Calculated properties

Crystal & System & Method & Remark & Result \\
\hline
O in place of one Mo atom 3.1 Å below the Si-terminated tetragonal MoSi2(112) surface & O relaxes off the site & rev-vdW-DF2 & - & height of the oxygen atom over the uppermost atoms of the pristine surface -2.37 Å; displacement Δr of O from its nominal lattice site 1.28 Å; distance from the oxygen atom to its nearest silicon neighbor 1.80 Å; O Bader charge -1.70 e; maximum displacement of the host atoms 0.46 Å \\
the reaction C2H5* + O* → CH3CH* + OH* on Ir(111) & - & r2SCAN+rVV10//rev-vdW-DF2 & not checked against measurements & reaction energy with each species adsorbed separately 0.05 eV \\